- monoclinic Nb₅O₁₂ (C2, No. 5), (100) plane strained biaxially by +1.6%: MACE-MPA-0 (machine-learned potential) (remark: doubtful: it relaxed to a cell whose proportions differ from the given one's by over 8%) energy relative to the unstrained cell 1.718 meV/atom, mean in-plane stress, positive in tension 1.001 GPa
- cubic Ba₂SnTiO₆ (Fm-3m, No. 225), (001) plane strained biaxially by +2%: vdW-DF-C09 energy relative to the unstrained cell 10.72 meV/atom, mean in-plane stress, positive in tension 6.127 GPa
- t-hafnium dioxide, uniaxial strain ∥ [001]: +2.4%, transverse dimensions constant: MACE-MPA-0+D3(BJ) (machine-learned potential) energy relative to the unstrained cell 5.377 meV/atom, uniaxial stress, positive in tension 6.144 GPa
- MgCdTe2 (P-4m2), +2.4% uniaxial strain along [001]: SevenNet-l3i5 (machine-learned potential) energy relative to the unstrained cell 1.267 meV/atom, uniaxial stress, positive in tension 0.493 GPa
- Hf3Zr2S10 (C2/m), +2% uniaxial strain along [010]: PET-OMat-S+D3(BJ) (machine-learned potential) energy relative to the unstrained cell 3.235 meV/atom, uniaxial stress, positive in tension 2.418 GPa
- tetragonal Fe₃Co₃Ni₄ (P4mm, No. 99), uniaxial strain ε = +2% along [001]: SevenNet-0 (machine-learned potential) energy relative to the unstrained cell 1.791 meV/atom, uniaxial stress, positive in tension 2.766 GPa
- orthorhombic W₂S₃Te (Imm2, No. 44), (010) plane strained biaxially by +2.4%: PBE+D3(BJ) energy relative to the unstrained cell 16.60 meV/atom, mean in-plane stress, positive in tension 5.569 GPa
- orthorhombic FePtPd₂Ni₄ (Pmm2, No. 25), (010) plane strained biaxially by -0.5%: PET-OMat-S (machine-learned potential) energy relative to the unstrained cell 0.439 meV/atom, mean in-plane stress, positive in tension -1.130 GPa
- tetragonal CaPd₂As₂ (I4/mmm, No. 139), (001) plane strained biaxially by -3%: PBEsol (remark: doubtful) energy relative to the unstrained cell 12.67 meV/atom
- rhombohedral Ga₃Al₂As₄Sb (R3m, No. 160), (0001) plane strained biaxially by +2.4%: SevenNet-l3i5 (machine-learned potential) energy relative to the unstrained cell 10.01 meV/atom, mean in-plane stress, positive in tension 2.593 GPa
- famatinite-type Ga₃AlAs₄, (100) plane strained biaxially by +1%: PET-OMat-S (machine-learned potential) energy relative to the unstrained cell 1.482 meV/atom, mean in-plane stress, positive in tension 1.000 GPa
- monoclinic GeSi₅N₈ (Pm, No. 6), (100)-plane biaxial strain: -3.6%, cell clamped out of plane: PBEsol energy relative to the unstrained cell 52.49 meV/atom, mean in-plane stress, positive in tension -23.21 GPa
- orthorhombic Sc₄Fe₂InAl (Pmmm, No. 47), (010) plane strained biaxially by +2.4%: MACE-MPA-0 (machine-learned potential) energy relative to the unstrained cell 9.635 meV/atom, mean in-plane stress, positive in tension 3.404 GPa
- monoclinic TiNb₂TaC₄ (P2/m, No. 10), (100) plane strained biaxially by +1.2%: PET-OMat-S (machine-learned potential) energy relative to the unstrained cell 4.942 meV/atom, mean in-plane stress, positive in tension 5.979 GPa
- In2Ga2Se3Te (Fmm2), +1.8% shear strain between [010] and [001]: PBEsol energy relative to the unstrained cell 0.357 meV/atom, shear stress 0.264 GPa
- orthorhombic CdZnSSe (Pmc2₁, No. 26), uniaxial strain ε = -1.2% along [010]: MACE-MPA-0 (machine-learned potential) energy relative to the unstrained cell 0.621 meV/atom, uniaxial stress, positive in tension -0.664 GPa
- Zr2Nb3C2N3 (Cm), +3% uniaxial strain along [100]: PET-OMAD-S (machine-learned potential) energy relative to the unstrained cell 8.977 meV/atom, uniaxial stress, positive in tension 8.511 GPa
- rhombohedral MnBi₂Te₄ (R-3m, No. 166), uniaxial strain ε = +1.5% along [11-20]: PET-OMat-S+D3(BJ) (machine-learned potential) (remark: not the ground state) energy relative to the unstrained cell 0.904 meV/atom, uniaxial stress, positive in tension 0.628 GPa
- orthorhombic TaTi₃Si₃Ge (Pmm2, No. 25), (001) plane strained biaxially by -1.2%: MACE-MPA-0 (machine-learned potential) energy relative to the unstrained cell 1.985 meV/atom, mean in-plane stress, positive in tension -1.837 GPa
- trigonal HfZr₂CN₂ (P3m1, No. 156), (11-20)-plane biaxial strain: -3%, cell clamped out of plane: PET-OMAD-S (machine-learned potential) energy relative to the unstrained cell 40.96 meV/atom, mean in-plane stress, positive in tension -19.76 GPa
- cubic rubidium hexaiodostannate (Fm-3m, No. 225), (001) plane strained biaxially by +2.4%: PET-MAD-S 1.6 (machine-learned potential) energy relative to the unstrained cell 1.199 meV/atom, mean in-plane stress, positive in tension 0.228 GPa
- wurtzite gallium(III) nitride, (11-20) plane strained biaxially by +3%: PET-MAD-S 1.6 (machine-learned potential) energy relative to the unstrained cell 24.37 meV/atom, mean in-plane stress, positive in tension 11.11 GPa
- KH2PO3Te (Cm), +1.2% uniaxial strain along [010]: PBEsol energy relative to the unstrained cell 0.271 meV/atom, uniaxial stress, positive in tension 0.564 GPa
- monoclinic W₃Mo₅N₈ (Cm, No. 8), (001) plane strained biaxially by +2%: PET-OMat-S (machine-learned potential) energy relative to the unstrained cell 11.93 meV/atom, mean in-plane stress, positive in tension 9.345 GPa
- tetragonal nickel titanium (P4/nmm, No. 129), (001)-plane biaxial strain: +3%, cell clamped out of plane: PET-OMAD-S (machine-learned potential) energy relative to the unstrained cell 22.00 meV/atom, mean in-plane stress, positive in tension 8.382 GPa
- hexagonal CaZn₂ (P6/mmm, No. 191), (0001) plane strained biaxially by -2%: PBE (remark: doubtful) energy relative to the unstrained cell 2.645 meV/atom
- AlInN2 (R-3m), +2.25% uniaxial strain along [0001], other dimensions held: LDA energy relative to the unstrained cell 7.505 meV/atom, uniaxial stress, positive in tension 10.68 GPa
- tetragonal GaBP₂ (P-4m2, No. 115), (001) plane strained biaxially by -1%: PBE energy relative to the unstrained cell 2.444 meV/atom, mean in-plane stress, positive in tension -2.449 GPa
- Hf2Ge (I4/mcm), +2% biaxial strain in the (001) plane: MACE-MPA-0 (machine-learned potential) energy relative to the unstrained cell 12.97 meV/atom, mean in-plane stress, positive in tension 5.201 GPa
- orthorhombic In₃Ga₂PAs₄ (Imm2, No. 44), [001], [010] shear strain component = +6.75%: LDA energy relative to the unstrained cell 15.39 meV/atom, shear stress 2.904 GPa
- trigonal GeBiSb₃Te₇ (P3m1, No. 156), (0001) plane strained biaxially by +0.75%: r2SCAN+rVV10 energy relative to the unstrained cell 0.827 meV/atom, mean in-plane stress, positive in tension 0.551 GPa
- orthorhombic BaSr₂Ti₃O₉ (Cmmm, No. 65), (001) plane strained biaxially by +1%: rigid-ion Morse (force field) energy relative to the unstrained cell 1.762 meV/atom, mean in-plane stress, positive in tension 2.267 GPa